Calculated properties

α-LiGaO<sub>2</sub> | a calculation of effective masses (r2SCAN on HSE06's structure, without spin-orbit coupling) | ⟨m<sub>h</sub>*⟩ (r²SCAN): 1.56 m₀ | DOS effective mass of electrons m<sub>de</sub>: 0.43 m₀ | minimum directional electron effective mass: 0.38 m₀ | heaviest principal electron mass: 0.58 m₀ | splitting between the lowest and next conduction bands at the conduction band minimum: 2.99 eV | hole DOS mass: 11.04 m₀